Calculations on Cu substituting for Hf in rock-salt HfN (Fm-3m) (1 in 27) with PET-OMAD-S (machine-learned potential) yield a substitution energy E_sub of 3.72 eV.
With DFT-PBEsol, we obtain for the InPt2Hf2Sb(110) surface (#122) (8.9 Å slab) a surface formation energy of 1.88 J m-2.
Calculations on the double perovskite RhLa2MgO6(010) surface (8.4 Å slab) with DFT-r2SCAN yield a surface formation energy of 1.43 J m-2.
With DFT-r2SCAN, we obtain for a Cd atom occupying an In lattice site (CdIn) in InNbMg2 (#123) (on 1 of 8 sublattice sites) an a-axis length of 4.235 angstrom, a unit-cell edge length c of 4.361 angstrom, an average of the 12 shortest interatomic distances from the doping site of 3.015 angstrom and a ΔV_atom/V_atom of -0.162 %.
With DFT (LDA), we obtain for the Zr3C2(11-20) surface (#166) (6.6 Å slab) an electron work function of 2.82 eV.
Calculations on the Ag2MgTeSe4(110) surface (#74) (5.6 Å slab) with DFT-PBEsol yield an ionization energy of 5.01 eV.
With HSEsol, we obtain for a Sr atom occupying a La lattice site (SrLa) in SnIn2La (#123) (on 1 of 8 sublattice sites) a N(E) within ~0.4 eV of E_F of 0.413 states/eV per atom.
Calculations on SnGaPt4 (#123) with rev-vdW-DF2 yield a N(E) within ~0.4 eV of E_F of 0.355 states/eV per atom.
With EAM (force field), we obtain for TiMo (Pmmn) a mean atomic volume of 16.6 Å3/atom.
With LAK, we obtain for a Sn atom occupying a vanadium lattice site (Sn_V) in VTaO5 (#129) (on 1 of 4 sublattice sites) (remark: doubtful: it includes the strain energy of another functional's geometry) a substitution energy E_sub of 5.88 eV.
With DFT-r2SCAN, we obtain for an As atom occupying an O lattice site (As_O) (5-fold site) in gurimite (barium orthovanadate) (on 1 of 16 sublattice sites) a total magnetic moment per cell of 1 μ_B and a largest local magnetic moment (spin contribution) of 0.376 μ_B.
With DFT-r2SCAN, we obtain for HgZn2Mg3Sr3Ba3N3 (#47) a mean atomic volume of 26.0 Å3/atom.